DFT results

SCAN+rVV10 run on ordered Mg₀.₅Zn₀.₅S₀.₇₅Te₀.₂₅ (space group No. 156), at 2 gigapascals finished: volume per atom = 22.3 Å³ per atom
HSE06+D3(BJ) run on Tl3GaO4Cl4 (space group Fmm2) finished: volume per atom = 19.2 Å³ per atom
OFR2 run on Ir₂TaScCa (space group No. 119) finished: volume per atom = 20.6 Å³ per atom
PET-OMat-S (machine-learned potential) run on Al₃Hf₆C₂N (space group No. 12) finished: volume per atom = 16.4 Å³ per atom
r2SCAN+D3(BJ)-ATM run on In₂AuLa₃ (space group No. 123) finished: volume per atom = 29.1 Å³ per atom
SevenNet-0 (machine-learned potential) run on Ga₂AuAg₃La₂Mg₂ (space group No. 5) finished: volume per atom = 22.6 Å³ per atom
HSE run on YCu2Sn (space group Fm-3m) finished: volume per atom = 18.1 Å³ per atom
GGA-PBEsol run on AlCuSr₂ (space group No. 160) finished: volume per atom = 32.8 Å³ per atom
r²SCAN run on Mg2BeTe3 (space group Cc) finished: volume per atom = 29.7 Å³ per atom
PET-OMAD-S (machine-learned potential) run on RhPS (space group No. 198) finished: volume per atom = 14.8 Å³ per atom
GGA-PBEsol run on CuAgSb (space group No. 216), -4.5% equibiaxial strain in (001) finished: volume per atom = 18.5 Å³ per atom
GGA-PBEsol run on ordered Ba₀.₅Sr₀.₅Te (space group No. 160) finished: volume per atom = 38.9 Å³ per atom